DFT results

Crystal & Space group & Method & Remark & Mixing energy relative to YNbO$_4$ and LuNbO$_4$ in the I41/a structure [meV per atom] \\
\hline
YLuNb2O8 & I-4 & HSE & doubtful: the cell and its end members may not have kept one structure & 0.548 \\